| Formula | System | Method | Remark | Result |
|---|---|---|---|---|
| Ru(0001) (clean surface) | reaction AlMe3 → AlCH3* + CH3* + CH3* (in which further bonds part too; AlMe3 = trimethylaluminium), 1.01 nm² cell, gas at 10 Pa | transition-state theory on optB88-vdW//r2SCAN+rVV10 | r2SCAN+rVV10 missed its lab check on sticking probabilities; an upper limit; no saddle was found; other bonds change too | log10(r_net / s⁻¹) per site at 150 °C, competing reactions neglected 4.5; log10(r_net / s⁻¹) per site at 250 °C, competing reactions neglected 4.4; log10(r_net / s⁻¹) per site at 350 °C, competing reactions neglected 4.4; log10(r_net / s⁻¹) per site at 450 °C, competing reactions neglected 4.2 |
| gas-phase reaction Zn(NMe2) → Zn + NMe2 | - | PBE0-D3(BJ) | not checked against measurements | bond dissociation energy at 298 K (as an enthalpy) 42.5 kJ/mol; entropy of reaction at 298 K and 1 bar 114 J/(mol K) |
| fluorinated monoclinic ZrO2(001), with 7.5 bridging F per nm² | recoil ejection of O from the surface, kick along the outward normal to the O atom, which has 2 O-Zr bonds to the surface and lies 0.22 Å below the highest atom, 1.07 nm² cell at 0 K, one trajectory after a recoil of 10.43 eV | r2SCAN molecular dynamics | - | change in potential energy ΔU at t = 65.07 fs 9.28 eV |
| fourth intermediate in the aqueous cleavage of the Si-O bond of SiF3-OSi(OH)3 (a cluster model of SiO2) by F⁻ with NH4⁺ | 3 further explicit waters, etchant at 1 mol/L, its parts already together, associative path; at this point: adduct | B3LYP-D4/C-PCM | - | Si–O distance to the leaving group 2.027 Å |
| hydrogenated amorphous silicon carbonitride (SiCN:H) with 39% H (modelled as Si36N22C28H54) | reaction Si-C + H2O → Si-OH + H-C of one molecule with one Si-C bond, at one 1.9 Å bond picked as typical, with the attacked Si bonded to 1 N and 3 C, and the leaving C to 1 H and 3 Si at angles of 104°, 110° and 121° to the bond | transition-state theory on r2SCAN+rVV10 | not checked against measurements; the glass is a bond-switching model; no tunnelling or back reaction | log10 of the pre-exponential factor in s⁻¹ at 25 °C, including the zero-point contribution 14.4; log10(k/s⁻¹) at 400 °C, with the molecule already next to the bond -2.4; base-10 logarithm of the per-bond reaction rate in s⁻¹ under equilibrium with the gas phase (p = 1 bar, T = 400 °C) -10.6; log10 of the pre-exponential factor in s⁻¹ at 400 °C, including the zero-point contribution 13.2; log10(k/s⁻¹) at 900 °C, with the molecule already next to the bond 3.9; base-10 logarithm of the per-bond reaction rate in s⁻¹ under equilibrium with the gas phase (p = 1 bar, T = 900 °C) -3.8 |
| bare C54-phase TiSi2(001) | reaction Mo(CO)6 → Mo(CO)5* + CO* (with further changes of bonds), 1.57 nm² cell | r2SCAN+rVV10 | other bonds change too; the slab has a lower form | Bader partial charge on the reacting Ti atom in the transition-state structure 1.28 e; Bader partial charge on the reacting Si atom in the transition-state structure 0.56 e; Bader partial charge on the reacting Mo atom in the transition-state structure 1.23 e; Bader partial charge on the reacting C atom in the transition-state structure 0.58 e |
| Sb adatom on free-standing graphene with a divacancy | - | r2SCAN+rVV10 | not checked against measurements; leaving the opening costs more | through-sheet diffusion barrier from where the atom lands 0.99 eV |
| splitting of the silicon model compound SiH(SiH3)(OH)-SiH3 at the Si-Si bond by the F⁻ anion in water | 3 further explicit waters, etchant at 1 mol/L, associative path | PBE0-D3(BJ)/SMD//B3LYP-D4 | this method missed its lab check; no saddle was found, so a constrained structure stands in for it | Gibbs free energy ΔG at 25 °C of the second transition state, in which the Si–Si bond breaks, referenced to infinitely separated reactants 62.7 kJ/mol |
| bare anatase TiO2(101) after fluorine-for-oxygen substitution (1.7 O nm⁻² replaced, F:O exchange ratio 2:1) | 1.16 nm² cell | RPBE//r2SCAN+rVV10 | - | vacuum level offset between the modified and unmodified surfaces (modified minus unmodified), referenced to the bulk-like region of the slab 0.71 eV |
| aqueous [Cu(CN)4]³⁻ | tetrahedral, singlet, ligand bound by 4 C; ligand, in any protonation state: cyanide | B3LYP-D4/C-PCM with no outer waters | - | highest harmonic frequency 2182 cm⁻¹ |
| Cu(NH2)⁺ + F + 2e⁻ channel in electron ionization of gaseous CuF(NH2) | - | CCSD(T)//ωB97X-D3(BJ) | not checked against measurements | thermochemical reaction threshold ΔE(0 K) 12.11 eV |
| a free-standing (010) film of 8 cation layers cut from polar orthorhombic (Pca21) HfO2 | polar axis c, with 2 H2O taken up on each face per 26 Å² cell | r2SCAN+rVV10 | the same calculation in HSE06 missed its lab check; sensitive to the arrangement of H; the k-mesh can miss a band edge | E_vac − E_VBM(bulk) averaged over both surfaces 7.26 eV |
| reaction Mo((CH3)3CN)(N(CH3)2)* → Mo((CH3)3CN)* + N(CH3)2* on Si-terminated Mo3Si(110) | - | rev-vdW-DF2 | this method puts whole depositions too far uphill | reaction energy at infinite separation of the adsorbed species 0.32 eV |
| H interstitial in an electrode/dielectric/electrode stack of (010)-oriented monoclinic HfO2 between W(110) | 2.0 Å from the electrode's outer plane at interface 1, 9.4×10¹³ per cm² | HSE | one site in one model | number of electrons transferred from the defect to the electrode (Bader) -0.44; Bader charge of the H atom -0.62 e |
| gas-phase dissociation Hf(OMe)2 → Hf(OMe) + OCH3 | - | B2GP-PLYP-D3(BJ)//ωB97X-D3(BJ) | not checked against measurements | bond strength (BDE, 0 K) 5.30 eV |
| reaction ReO3(OH)(g) + e⁻ → ReO3⁻(g) + OH(g) | - | B2GP-PLYP-D3(BJ)//ωB97X-D3(BJ) | not checked against measurements | thermochemical reaction threshold ΔE(0 K) 1.32 eV |